When the reaction Si-O + HF → Si-F + H-O of one molecule with one Si-O bond in non-crystalline SiOₓ of composition x = 1.75 (Si$_{40}$O$_{70}$ cell) (at one 1.65 Å bond picked for a low transition state, with the attacked Si bonded to 3 O and 1 Si, and the leaving O to 2 Si at an angle of 135° to the bond, before the molecule comes) is calculated with r2SCAN+rVV10 (remark: the glass is a bond-switching model), the Bader charge on Si at the site of attack is 2.45 e and the atoms-in-molecules (AIM) net charge of the leaving oxygen is -1.64 e.
We ran rev-vdW-DF2 with HSE06 band edges on arsenic at the hafnium position (As$_\text{Hf}$) in 1T-HfS$_{2}$ (Δμ$_{i}$ = 0 for all elements, relative to the elemental phases) (remark: not checked against measurements) and found that its formation energy with the Fermi level at midgap is 4.62 eV and its preferred defect charge q with the electron chemical potential at mid-gap is -1 e.
We ran PBEsol ΔSCF on HSE06+D3(BJ) geometries on an O atom (bonded to 3 Hf at 1.98 to 2.23 Å; 1.4 Å from the defect's centre; 4.5 Å into the amorphous HfO2 from the interface) at interstitial H (charge +1; 3.7 Å into the amorphous HfO2 from the interface) in a stack of amorphous HfO2 on monolayer MoS2 (remark: atoms' shifts narrowly missed their lab check; one small model of the interface) and found that its E$_{B}$(O 1s, with defect) − E$_{B}$(O 1s, same atom without defect) is 0.54 eV, its O 1s core-level shift in the initial-state approximation, with respect to the same atom in the absence of the defect is 0.45 eV and its screening part of the defect-induced O 1s core-level shift (same atom, with vs. without the defect) is 0.09 eV.
When the reaction Ti(C6H6)2(g) + 3 Al(C2H5)3(g) → Al3Ti(s) + 2 C6H6(g) + 9 C2H4(g) + 9/2 H2(g) is calculated with ωB97M(2) with measured sublimation enthalpies and rev-vdW-DF2's formation energy of the solid (remark: the same calculation in ωB97M-V missed its lab check), the ΔH$_{r}$ at 298 K is 5.92 eV.
When model 2 of the a-SiO$_{2}$/a-InGaZnO$_{4}$ interface with a nearby O vacancy and added F (5.7 Å into the a-SiO$_{2}$ from interface 1) is calculated with hybrid DFT (HSE06) (remark: one site in one model; one charge is only metastable; this method missed its lab check), the (+1/0) charge transition level above the a-InGaZnO$_{4}$ VBM is 3.66 eV.
We ran r2SCAN+rVV10 with HSE06 band edges on arsenic at the boron position (As$_\text{B}$) in h-BN (remark: the host's gap may be too narrow) and found that its (0/+1) CTL above the VBM is 0.86 eV, its (0/+1) CTL below the CBM is 4.65 eV, its (-2/0) CTL above the VBM is 5.12 eV and its (-2/0) CTL below the CBM is 0.39 eV.
We ran LAK ΔSCF on r2SCAN geometries on an O atom (of a hydroxyl; neighbours Zn at 2.09 Å (which has 4 O), Zn at 2.11 Å (4 O), In at 2.26 Å (6 O); H at 0.975 Å; 0.98 Å from the defect) at interstitial H (charge +1; as a hydroxyl; nearest metals Zn at 2.4 Å, In at 2.5 Å, Zn at 2.6 Å, Ga at 3.3 Å and Ga at 3.7 Å) in low-density a-InGaZnO$_{4}$ model with ρ = 4.75 g·cm⁻³ (remark: a learned potential made the glass; without the cell's charged background, about 0.2 eV higher per unit of positive charge) and found that its O 1s BE shift vs. mean O BE of the defect-free film is 1.61 eV.
When iridium at the germanium position (Ir$_\text{Ge}$) in tetragonal ordered Ge$_{0.25}$Si$_{0.75}$ (space group #115) (ordered phase of the alloy) is calculated with r2SCAN with HSE06 band edges (remark: this method missed its lab check), the maximum stable charge state, q$_{max}$ is 1 e.
When lone Ca atom on a one-layer-thick, defect-free h-BN membrane without a substrate is calculated with HSE06+rVV10 on r2SCAN+rVV10 geometries (remark: not checked against measurements), the barrier to cross the sheet from its landing position is 8.33 eV.
We ran DFT (r2SCAN) on an O atom (bonded to 1 In, 1 Ga and 1 Zn; 3.11 Å from the defect) at an O vacancy (charge 0; the missing O was bonded to 2 In and 2 Ga; nearest metals Ga at 1.5 Å, Ga at 1.9 Å, In at 2.4 Å, In at 2.5 Å and Zn at 3.5 Å) in amorphous In-Ga-Zn oxide (In:Ga:Zn = 4:2:3) (remark: such values missed their lab check; a learned potential made the glass; it may ionize in a larger cell) and found that its oxygen-17 quadrupolar coupling C_Q is 4.00 MHz and its electric field gradient asymmetry parameter is 0.52.
When the dissociation step *CCHCO → *CHC + *CO on the (110) facet of Mo is calculated with RPBE//rev-vdW-DF2 (remark: not checked against measurements), the reaction energy with each species adsorbed separately is -0.75 eV.
We ran HSE06 on r2SCAN geometries on an O atom (neighbours Ga at 1.83 Å (which has 4 O), Ga at 1.84 Å (5 O), Zn at 1.96 Å (4 O); 2.4 Å from the defect) at interstitial H (charge 0; as H on metal; nearest metals Zn at 1.9 Å, Ga at 2.2 Å, Ga at 2.8 Å, Ga at 2.9 Å and Ga at 3.0 Å) in amorphous ternary oxide containing gallium and zinc in a mole ratio of 5 to 1 (remark: a learned potential made the glass; this form is never the stable one in HSE06) and found that its A$_{iso}$(¹⁷O) is -14.0 MHz, its principal value of A(¹⁷O) with the smallest magnitude is -1.7 MHz, its ¹⁷O hyperfine tensor eigenvalue of second-largest magnitude is -2.0 MHz and its principal ¹⁷O HFCC (largest in magnitude) is -38.2 MHz.
When the perovskite compound BaTiO$_{3}$ (epitaxial (001) film, -2% in-plane biaxial strain, P4mm symmetry, axes a$_{pc}$ ≤ b$_{pc}$) is calculated with r2SCAN+rVV10 (remark: not checked against measurements), the avg. Ti polar shift ∥ a is 0.000 angstrom, the average b-axis polar displacement of titanium atoms is 0.000 angstrom and the average Ti polar off-centering along c is 0.195 angstrom.
When CH$_{3}$CHC(ads) → CH$_{2}$CHC(ads) + H(ads) on ε-TaN(10$\bar{1}$1) (N termination) is calculated with RPBE//rev-vdW-DF2 (remark: not checked against measurements), the reaction energy with each species adsorbed separately is -0.36 eV.
When the etch step (*Si)SiH(OH)2 + HF(g) → *SiH + SiHF(OH)2(g) (HF breaking the last Si-Si back bond) on slab of Si(111) whose top-layer atoms are each capped with one H (in-plane cell area of 1.15 nm²) is calculated with RPBE//r2SCAN+rVV10 (remark: not checked against measurements), the energy change on adsorption of the intact reactant (negative if bound) is -0.21 eV, the relative energy of the separated products (separated reactants = 0) is -1.55 eV, the reaction energy from separated reactants to adsorbed products is -1.42 eV and the desorption energy of the gas-phase product is -0.12 eV.
When an O atom (bonded to 2 In and 2 Zn; 2.69 Å from the defect) at an O vacancy holding one H (charge -1; as H on metal; the missing O was bonded to 4 In; nearest metals In at 1.9 Å, In at 2.1 Å, In at 2.3 Å, In at 2.6 Å and Zn at 3.1 Å) in amorphous ternary oxide containing indium and zinc in a mole ratio of 1 to 1 is calculated with DFT (r2SCAN) (remark: such values missed their lab check; a learned potential made the glass; it may ionize in a larger cell; metals trap two of the electrons, and in HSE06 such forms are almost never as stable as charge +1), the oxygen-17 quadrupolar coupling C_Q is -3.30 MHz and the electric field gradient asymmetry parameter is 0.61.